InGaZnO₄ in a low-density amorphous state at 5.53 g/cm³, O atom (neighbours Ga at 1.84 Å (which has 3 O), Zn at 1.94 Å (4 O), Zn at 1.95 Å (4 O), Zn at 2.36 Å (5 O); 3.33 Å from the defect) at an O vacancy (charge 0; the missing O was bonded to 2 Ga and 3 Zn; nearest metals Zn at 1.7 Å, Ga at 1.7 Å, Ga at 2.3 Å, Zn at 2.4 Å and Zn at 2.5 Å) by LAK with a full core hole on r²SCAN geometries (remark: such values missed their lab check; a learned potential made the glass) → O K-edge NEXAFS onset shift referenced to the same atom without the defect -0.54 eV, O K-edge XAS centroid shift vs. the same atom in the defect-free structure 0.29 eV
a-In–Ga–Zn–O with cation ratio In:Ga:Zn = 1:3:2, O atom (neighbours Ga at 1.81 Å (which has 3 O), Ga at 1.90 Å (4 O), Zn at 2.09 Å (4 O); 2.7 Å from the defect) at an O vacancy (charge +2; the missing O was bonded to 2 Ga and 1 Zn; nearest metals Ga at 2.3 Å, Zn at 2.7 Å, Ga at 3.2 Å, Ga at 3.4 Å and Zn at 3.5 Å) by LAK with a full core hole on r²SCAN geometries (remark: such values missed their lab check; a learned potential made the glass) → O K-edge NEXAFS onset shift referenced to the same atom without the defect -1.45 eV, O K-edge XAS centroid shift vs. the same atom in the defect-free structure -0.21 eV